{"compound": "Na2Li2SSe", "space_group": "No. 160", "method": "PBEsol", "lattice constant a [Å]": 4.450, "lattice constant c [Å]": 21.75, "density [g/cm³]": 2.282, "mean distance to the nearest neighbour [Å]": 2.683}
{"compound": "FeNiB2", "space_group": "Amm2", "method": "PBEsol", "lattice constant a [Å]": 2.990, "lattice constant b [Å]": 2.855, "lattice constant c [Å]": 7.272, "density [g/cm³]": 7.283, "mean distance to the nearest neighbour [Å]": 1.951, "shortest distance from Ni to its first shell of neighbours [Å]": 2.069}
{"compound": "WMoO6", "space_group": "No. 4", "method": "PBEsol", "lattice constant a [Å]": 3.900, "lattice constant b [Å]": 7.601, "lattice constant c [Å]": 7.427, "density [g/cm³]": 5.668, "mean distance to the nearest neighbour [Å]": 1.786, "β of the conventional cell [°]": 90.02}
{"compound": "Al5InGa2Sb2As6", "space_group": "No. 6", "system": "+2% axial strain in the [010] direction", "method": "PBEsol", "lattice constant a [Å]": 5.770, "lattice constant b [Å]": 4.223, "lattice constant c [Å]": 16.55, "density [g/cm³]": 4.457, "mean distance to the nearest neighbour [Å]": 2.495, "shortest distance from In to its first shell of neighbours [Å]": 2.612}
{"compound": "sodium oxide (Na2O)", "space_group": "No. 224", "system": "external pressure of 2 GPa", "experiment": "Na2O (Fm-3m) at ambient pressure: density = 2.395 g/cm³", "method": "LDA", "lattice constant a [Å]": 4.815, "density [g/cm³]": 1.844, "mean distance to the nearest neighbour [Å]": 2.085, "mean distance from the Na site to its 2 nearest neighbours [Å]": 2.085}
{"compound": "ZrTiSi2", "space_group": "Pmn21", "system": "-0.5% biaxial strain in the (001) plane", "method": "PBEsol", "lattice constant a [Å]": 3.683, "lattice constant b [Å]": 6.664, "lattice constant c [Å]": 5.152, "density [g/cm³]": 5.128, "mean distance to the nearest neighbour [Å]": 2.520, "shortest distance from Si to its first shell of neighbours [Å]": 2.421}
{"compound": "Ba2TiSnO6", "space_group": "P4/mmm", "method": "PBEsol", "lattice constant a [Å]": 4.060, "lattice constant c [Å]": 8.086, "density [g/cm³]": 6.694, "mean distance to the nearest neighbour [Å]": 2.164, "shortest distance from O to its first shell of neighbours [Å]": 1.950, "longest distance from O to its first shell of neighbours [Å]": 2.093}
{"compound": "Ti8BiO7", "space_group": "Cmmm", "method": "PBE", "lattice constant a [Å]": 7.853, "lattice constant b [Å]": 16.92, "lattice constant c [Å]": 3.030, "density [g/cm³]": 5.807, "mean distance to the nearest neighbour [Å]": 2.076, "shortest distance from Ti to its first shell of neighbours [Å]": 1.981}
{"compound": "cubic cesium thallium trichloride", "space_group": "No. 225", "system": "+1.5% axial strain in the [111] direction", "method": "LDA", "lattice constant a [Å]": 10.82, "density [g/cm³]": 4.660, "mean distance to the nearest neighbour [Å]": 2.845, "shortest distance from Cs to its first shell of neighbours [Å]": 3.790, "longest distance from Cs to its first shell of neighbours [Å]": 3.920, "mean transverse strain [%]": -0.697}
{"compound": "CsNi2F6", "space_group": "No. 227", "method": "PBE+U", "lattice constant a [Å]": 10.30}
{"compound": "Ag5NiSn2", "space_group": "No. 6", "system": "+1.2% biaxial strain parallel to (100)", "method": "PBEsol", "lattice constant a [Å]": 5.751, "lattice constant b [Å]": 4.697, "lattice constant c [Å]": 10.26, "density [g/cm³]": 10.01, "mean distance to the nearest neighbour [Å]": 2.797, "shortest distance from Ni to its first shell of neighbours [Å]": 2.694}
{"compound": "Pb2TiSnO6", "space_group": "No. 99", "method": "PBEsol", "lattice constant a [Å]": 3.990, "lattice constant c [Å]": 8.159, "density [g/cm³]": 8.654, "mean distance to the nearest neighbour [Å]": 2.077, "shortest distance from O to its first shell of neighbours [Å]": 1.821, "longest distance from O to its first shell of neighbours [Å]": 2.105}